Within r²SCAN+rVV10, triclinic barium hexafluorophosphate (space group P1) is found to have a pressure coefficient of the band gap dE_g/dP of 79.7 meV/GPa, a calculated volumetric deformation potential of the energy gap of -1.61 eV, a calculated change in the smallest direct energy gap per unit volumetric strain of -1.91 eV and an incompressibility K of 20.2 GPa. V4Al23 (space group P63/mmc) was studied in DFT-r2SCAN, where its V–Al nearest-neighbor distance equals 2.52 Å and its minimum Al–Al interatomic distance equals 2.72 Å. Within r²SCAN+U, BaLaNiRuO6 (space group I-4) is found to have a net spin moment of 0.0 μB per atom. Within r²SCAN+U, triclinic Zn2MnSbO6 (space group P1) is found to have a pressure coefficient of the band gap dE_g/dP of -10.4 meV/GPa, a calculated volumetric deformation potential of the energy gap of 1.76 eV, a calculated change in the smallest direct energy gap per unit volumetric strain of 1.80 eV, a d ln μ/d ln V of the magnetic moment μ of 0.30 and an incompressibility K of 170 GPa. orthorhombic cesium copper tribromide (space group C222_1) was studied in r²SCAN+rVV10, where its C11 equals 33.2 GPa, its C12 equals 11.1 GPa, its C13 equals 7.6 GPa, its C22 equals 37.6 GPa, its C23 equals 8.9 GPa and its C33 equals 36.3 GPa. Within DFT-r2SCAN, monoclinic TlAgO(SeO4) (space group C2/c) is found to have a DOS effective mass m_d* of the conduction band of 0.36 mₑ, a CB effective density of states at 300 K of 5.5e+18 per cm³, an energy distance from the lowest conduction band to the next of 3.11 eV, a m_h* of 7.0 mₑ, a hole density-of-states effective mass of 9.0 mₑ and an effective density of states for holes at T = 300 K of 6.8e+20 per cm³. Within r²SCAN+rVV10, monoclinic C3H5N5O2 (space group C2/c) is found to have a C 2p PDOS per atom integrated over occupied states of 2.2, an occupied C 2p band centre relative to the VBM of -6.46 eV, a H 1s PDOS per atom integrated over occupied states of 0.5, an occupied H 1s band centre relative to the VBM of -7.03 eV, an O 2p PDOS per atom integrated over occupied states of 4.6 and an occupied O 2p band centre relative to the VBM of -4.22 eV. Within DFT-r2SCAN, tetragonal CaNiAl5 (space group P4/mmm) is found to have a DOS at the Fermi level of 0.27 per eV per atom.